Ga₆PAs₅ (#115), neutral P on the As site (site 2 of 3), 24-atom cell, from the pure elements
functional: SCAN
remark: doubtful: it includes the strain energy of another functional's geometry
formation enthalpy: -0.11 eV

Pd₅Au₂Al (#139), neutral Al vacancy, 32-atom cell, from the pure elements
functional: DFT (r2SCAN)
formation enthalpy: 4.07 eV

YNbSn (#129), neutral Y interstitial, 24-atom cell, from the pure elements
functional: SCAN+rVV10
remark: doubtful: it includes the strain energy of another functional's geometry
formation enthalpy: 3.30 eV

TaFe2Ni9 (P4/mmm), neutral Ta-on-Fe antisite, 48-atom cell, from the pure elements
functional: SevenNet-0 (machine-learned potential)
formation enthalpy: -1.47 eV